Calculated properties

* tetragonal MgCu2SnTe4 (P-42m, no. 111): r2SCAN calculated band-gap energy 0.00 eV
* tetragonal ordered Mo0.5W0.5V4 (P4/m, no. 83), superlattice with 1/1 periodicity: PBEsol calculated band-gap energy 0.00 eV